amorphous In-Ga-Zn oxide (In:Ga:Zn = 5:1:3), Zn atom (bonded to 4 O; 3.48 Å from the defect) at interstitial H (charge -1; as a hydroxyl; nearest metals Zn at 2.6 Å, Zn at 2.6 Å, In at 2.6 Å, In at 2.6 Å and Ga at 2.7 Å)
functional: r2SCAN
remark: such values missed their lab check; a learned potential made the glass; metals trap two of the electrons, and in HSE06 such forms are almost never as stable as charge +1; includes a lasting rearrangement of the glass
⁶⁷Zn NMR quadrupolar coupling parameter C_Q: -8.8 MHz
quadrupolar asymmetry: 0.51

amorphous Ga-Zn oxide (Ga:Zn = 5:1), Zn atom (bonded to 5 O at 1.89 to 2.44 Å), defect-free, quenched sample 3
functional: r²SCAN with semicore states
remark: such values missed their lab check; a learned potential made the glass
⁶⁷Zn NMR quadrupolar coupling parameter C_Q: -29.6 MHz

a-InGaZnO (In:Ga:Zn = 1:3:2), Zn atom (bonded to 4 O at 1.94 to 2.03 Å), undefected host, quenched structure no. 8
functional: LAK on r²SCAN geometries
remark: such values missed their lab check; a learned potential made the glass
⁶⁷Zn NMR quadrupolar coupling parameter C_Q: -9.3 MHz

a-InGaZnO (In:Ga:Zn = 1:3:6), Zn atom (bonded to 3 O and 1 H; to 4 O without the defect; 1.65 Å from the defect) at an O vacancy with one H 2.9 Å away (charge -1; as H on metal; the missing O was bonded to 1 Ga and 2 Zn; the metals nearest to the vacant site are Ga at 1.5 Å, Zn at 1.7 Å, Zn at 1.8 Å, Zn at 2.7 Å and Ga at 3.3 Å)
functional: r2SCAN
remark: such values missed their lab check; a learned potential made the glass; metals trap two of the electrons, and in HSE06 such forms are almost never as stable as charge +1
⁶⁷Zn NMR quadrupolar coupling parameter C_Q: 18.4 MHz
quadrupolar asymmetry: 0.62